Crystal	Space group	Case	Functional	Remark	Result
BaTiO₃	C222₁	+1.6% equibiaxial strain in (001)	rigid-ion Morse (force field)	doubtful	energy relative to the unstrained cell 6.459 meV/atom; mean in-plane stress, positive in tension 4.720 GPa
ZrO2	P42/nmc	+3.38% shear strain between [110] and [001]	PET-OMat-S (machine-learned potential)	-	energy relative to the unstrained cell 0.776 meV/atom; shear stress 0.623 GPa
CuAu-ordered Ga2SbAs	P-4m2	+2.25% biaxial strain in the (100) plane	DFT-PBEsol	-	energy relative to the unstrained cell 9.800 meV/atom; mean in-plane stress, positive in tension 2.682 GPa
ordered K₀.₈Na₀.₂Cl	R-3m	+1.2% equibiaxial strain in (0001)	MACE-MPA-0 (machine-learned potential)	-	energy relative to the unstrained cell 0.753 meV/atom; mean in-plane stress, positive in tension 0.326 GPa
RuIn₃	P4₂/mnm	biaxially strained by +3.6% in the (001) plane, cell otherwise fixed	DFT-r2SCAN	-	energy relative to the unstrained cell 37.09 meV/atom; mean in-plane stress, positive in tension 6.783 GPa
tetragonal WO₃	P4/nmm	-1.5% equibiaxial strain in (100)	MACE-MPA-0 (machine-learned potential)	-	energy relative to the unstrained cell 5.052 meV/atom; mean in-plane stress, positive in tension -3.801 GPa
NbW3Se6Te2	Pm	+1.6% uniaxial strain along [010]	PBE+D3(BJ)	-	energy relative to the unstrained cell 2.553 meV/atom; uniaxial stress, positive in tension 2.437 GPa
hexagonal GaS	-	-1.5% equibiaxial strain in (0001)	PBEsol+D3(BJ)	-	energy relative to the unstrained cell 4.722 meV/atom; mean in-plane stress, positive in tension -2.311 GPa
ordered GaSe₀.₅S₀.₅	P-6m2	-1% equibiaxial strain in (0001)	PET-OMat-S+D3(BJ) (machine-learned potential)	-	energy relative to the unstrained cell 1.915 meV/atom; mean in-plane stress, positive in tension -1.355 GPa
NbMo₂	P-3m1	[1-100], [0001] shear strain component = +1.5%	PET-OMat-S (machine-learned potential)	-	energy relative to the unstrained cell 1.157 meV/atom; shear stress 1.494 GPa
CoAg₂Cu	P2/m	-1.6% equibiaxial strain in (010)	MACE-MPA-0 (machine-learned potential)	-	energy relative to the unstrained cell 4.843 meV/atom; mean in-plane stress, positive in tension -3.286 GPa
NaLiFe₂P₂	P4mm	+0.5% equibiaxial strain in (001)	PET-MAD-S 1.6 (machine-learned potential)	-	energy relative to the unstrained cell 0.378 meV/atom; mean in-plane stress, positive in tension 0.812 GPa
KScO2	R-3m	-3% uniaxial strain along [1-100]	DFT-PBEsol	-	energy relative to the unstrained cell 8.288 meV/atom; uniaxial stress, positive in tension -6.336 GPa
CuCo₂InO₄	C2/m	biaxially strained by +2% in the (001) plane, cell otherwise fixed	PET-OMat-S (machine-learned potential)	-	energy relative to the unstrained cell 9.888 meV/atom; mean in-plane stress, positive in tension 6.904 GPa
ordered Ga₀.₅Al₀.₅N	Cm	+1% equibiaxial strain in (001)	SevenNet-l3i5+D3(BJ) (machine-learned potential)	-	energy relative to the unstrained cell 2.344 meV/atom; mean in-plane stress, positive in tension 3.368 GPa
zircon ThGeO₄	-	[100] axis strained uniaxially by -1%	r²SCAN+rVV10	-	energy relative to the unstrained cell 1.189 meV/atom; uniaxial stress, positive in tension -2.694 GPa
TiNbRu₄Al₂	P4/mmm	biaxially strained by +2% in the (001) plane, cell otherwise fixed	PET-OMAD-S (machine-learned potential)	-	energy relative to the unstrained cell 17.03 meV/atom; mean in-plane stress, positive in tension 9.325 GPa
LaAlO₃	I4/mcm	[001] axis strained uniaxially by +2%	DFT-PBE	-	energy relative to the unstrained cell 3.254 meV/atom; uniaxial stress, positive in tension 4.668 GPa
ordered W₀.₅Mo₀.₅O₃	Pmc2₁	[010] axis strained uniaxially by +1%	rVV10	-	energy relative to the unstrained cell 0.688 meV/atom; uniaxial stress, positive in tension 1.665 GPa
TiSi2O6	C2	+2% uniaxial strain along [010]	rigid-ion Morse (force field)	-	energy relative to the unstrained cell 0.963 meV/atom; uniaxial stress, positive in tension 1.081 GPa
zinc-blende AlP	-	[110] axis strained uniaxially by -0.8%	DFT-PBEsol	-	energy relative to the unstrained cell 0.514 meV/atom; uniaxial stress, positive in tension -1.000 GPa
HfZr2NbO8	P-4m2	+3% uniaxial strain along [100]	MACE-MPA-0 (machine-learned potential)	-	energy relative to the unstrained cell 5.230 meV/atom; uniaxial stress, positive in tension 4.849 GPa
ordered Mg₀.₅Zn₀.₅Se	R3m	[0001] axis strained uniaxially by -1.5%	DFT-PBE	-	energy relative to the unstrained cell 1.315 meV/atom; uniaxial stress, positive in tension -1.102 GPa
PdCoO₂ delafossite	-	[11-20] axis strained uniaxially by -1%	PET-OMat-S (machine-learned potential)	-	energy relative to the unstrained cell 0.816 meV/atom; uniaxial stress, positive in tension -2.396 GPa
HfCrFe2	P4/mmm	-3.6% uniaxial strain along [001], other dimensions held	PET-MAD-S 1.6 (machine-learned potential)	-	energy relative to the unstrained cell 19.07 meV/atom; uniaxial stress, positive in tension -12.91 GPa
Al5NP4	Imm2	-0.8% uniaxial strain along [010]	PET-OMAD-S (machine-learned potential)	-	energy relative to the unstrained cell 0.512 meV/atom; uniaxial stress, positive in tension -1.138 GPa
YScInN₃	P3m1	[11-20], [0001] shear strain component = +3.6%	DFT-PBE	-	energy relative to the unstrained cell 4.163 meV/atom; shear stress 2.820 GPa
Co2NiSi6	P-3m1	+5.4% shear strain between [1-100] and [11-20]	GFN1-xTB (tight binding)	-	energy relative to the unstrained cell 5.414 meV/atom; shear stress 2.258 GPa
Fe₂Ni₄GeSi	P4/mmm	-1% equibiaxial strain in (001)	PET-OMat-S (machine-learned potential)	-	energy relative to the unstrained cell 0.904 meV/atom; mean in-plane stress, positive in tension -1.314 GPa
Ba₂NbZrO₆	P4/mmm	-3% equibiaxial strain in (100)	DFT-PBEsol	doubtful	energy relative to the unstrained cell 33.08 meV/atom
ordered GaP₀.₅As₀.₅	Pmn2₁	+2% equibiaxial strain in (001)	MACE-MPA-0 (machine-learned potential)	-	energy relative to the unstrained cell 5.932 meV/atom; mean in-plane stress, positive in tension 2.054 GPa
In₄PAsSb₂	R3m	+1% equibiaxial strain in (0001)	DFT-PBE	-	energy relative to the unstrained cell 1.741 meV/atom; mean in-plane stress, positive in tension 0.838 GPa